DFT results

rhombohedral Na₂MnSnI₆ in R3 / r²SCAN+U+rVV10 shifted to the HSE06 gap / direct optical absorption onset E_onset at 1 μm⁻¹ 3.08 eV / calculated absorption onset energy minus bandgap 0.15 eV / direct optical absorption onset E_onset at 10 μm⁻¹ 3.22 eV / direct contribution to the absorption coefficient at 589 nm 0.00 per μm / ideal solar cell efficiency η (thickness L = 0.5 μm, direct absorption) 3.7 %
Al2(PO4)(OH)3 in C2/m / r²SCAN shifted to the HSE06 gap / direct optical absorption onset E_onset at 1 μm⁻¹ 8.53 eV / calculated absorption onset energy minus bandgap 1.13 eV / direct optical absorption onset E_onset at 10 μm⁻¹ 9.23 eV / direct contribution to the absorption coefficient at 589 nm 0.00 per μm / ideal solar cell efficiency η (thickness L = 0.5 μm, direct absorption) 0.0 %